Ta5N6 (space group P63/mcm), r2SCAN structure
functional: LAK
resistivity–mean free path product for transport along a, constant-λ approximation: 21.4 ×10⁻¹⁶ Ω m²
resistivity–mean free path product for transport along c, constant-λ approximation: 13.6 ×10⁻¹⁶ Ω m²
ρλ (constant λ, from direction-averaged σ): 18.0 ×10⁻¹⁶ Ω m²

LiPt3B (space group P-62m), r2SCAN structure
functional: r²SCAN+SOC
resistivity–mean free path product for transport along a, constant-λ approximation: 30.9 ×10⁻¹⁶ Ω m²
resistivity–mean free path product for transport along c, constant-λ approximation: 6.55 ×10⁻¹⁶ Ω m²
ρλ (constant λ, from direction-averaged σ): 13.8 ×10⁻¹⁶ Ω m²

Ti3SiC2 (space group P63/mmc), r2SCAN structure
functional: HSE06
resistivity–mean free path product for transport along a, constant-λ approximation: 15.3 ×10⁻¹⁶ Ω m²
resistivity–mean free path product for transport along c, constant-λ approximation: 14.1 ×10⁻¹⁶ Ω m²
ρλ (constant λ, from direction-averaged σ): 14.9 ×10⁻¹⁶ Ω m²

elemental barium (space group Im-3m), r2SCAN structure
functional: HSE06
remark: the structure isn't fully relaxed
ρ₀λ product (constant mean free path approximation): 27.3 ×10⁻¹⁶ Ω m²

MnP-type tungsten monophosphide, r2SCAN structure, axes b < a < c
functional: r²SCAN+SOC
resistivity–mean free path product for transport along a, constant-λ approximation: 13.5 ×10⁻¹⁶ Ω m²
resistivity–mean free path product for transport along b, constant-λ approximation: 16.3 ×10⁻¹⁶ Ω m²
resistivity–mean free path product for transport along c, constant-λ approximation: 29.1 ×10⁻¹⁶ Ω m²
ρλ (constant λ, from direction-averaged σ): 17.7 ×10⁻¹⁶ Ω m²

SrPt2Cd4 (space group P42/mnm), r2SCAN structure
functional: r²SCAN+SOC
resistivity–mean free path product for transport along a, constant-λ approximation: 19.5 ×10⁻¹⁶ Ω m²
resistivity–mean free path product for transport along c, constant-λ approximation: 12.0 ×10⁻¹⁶ Ω m²
ρλ (constant λ, from direction-averaged σ): 16.1 ×10⁻¹⁶ Ω m²

Lu5Pb3 (space group P63/mcm), r2SCAN structure
functional: r²SCAN+SOC
resistivity–mean free path product for transport along a, constant-λ approximation: 57.2 ×10⁻¹⁶ Ω m²
resistivity–mean free path product for transport along c, constant-λ approximation: 31.3 ×10⁻¹⁶ Ω m²
ρλ (constant λ, from direction-averaged σ): 44.8 ×10⁻¹⁶ Ω m²

RbAu5 (space group P6/mmm), r2SCAN structure
functional: HSE06
resistivity–mean free path product for transport along a, constant-λ approximation: 22.7 ×10⁻¹⁶ Ω m²
resistivity–mean free path product for transport along c, constant-λ approximation: 14.4 ×10⁻¹⁶ Ω m²
ρλ (constant λ, from direction-averaged σ): 19.0 ×10⁻¹⁶ Ω m²

La5B2N6 (space group C2/m), r2SCAN structure, axes b < c < a
functional: HSE06
ρλ (constant λ, from direction-averaged σ): 69.0 ×10⁻¹⁶ Ω m²

Ta2Be (space group I4/mcm), r2SCAN structure
functional: HSE06
resistivity–mean free path product for transport along a, constant-λ approximation: 15.5 ×10⁻¹⁶ Ω m²
resistivity–mean free path product for transport along c, constant-λ approximation: 10.3 ×10⁻¹⁶ Ω m²
ρλ (constant λ, from direction-averaged σ): 13.3 ×10⁻¹⁶ Ω m²

YAg (space group Pm-3m), r2SCAN structure
functional: PBEsol
ρ₀λ product (constant mean free path approximation): 12.8 ×10⁻¹⁶ Ω m²

skutterudite LaRu4Sb12, r2SCAN structure
functional: r2SCAN
ρ₀λ product (constant mean free path approximation): 37.7 ×10⁻¹⁶ Ω m²

Lu3TlC (space group Pm-3m), r2SCAN structure
functional: LAK
remark: its Fermi surface is small, so slight doping could change this greatly
ρ₀λ product (constant mean free path approximation): 178 ×10⁻¹⁶ Ω m²

klockmannite cupric selenide, r2SCAN structure
functional: PBEsol
resistivity–mean free path product for transport along a, constant-λ approximation: 17.7 ×10⁻¹⁶ Ω m²
resistivity–mean free path product for transport along c, constant-λ approximation: 105 ×10⁻¹⁶ Ω m²
ρλ (constant λ, from direction-averaged σ): 24.5 ×10⁻¹⁶ Ω m²

antifluorite dirhodium phosphide
functional: TASK
remark: not checked against measurements
ρ₀λ product (constant mean free path approximation): 9.62 ×10⁻¹⁶ Ω m²

LaMg4Cu (space group P-62m), r2SCAN structure
functional: LAK
resistivity–mean free path product for transport along a, constant-λ approximation: 35.3 ×10⁻¹⁶ Ω m²
resistivity–mean free path product for transport along c, constant-λ approximation: 9.76 ×10⁻¹⁶ Ω m²
ρλ (constant λ, from direction-averaged σ): 18.9 ×10⁻¹⁶ Ω m²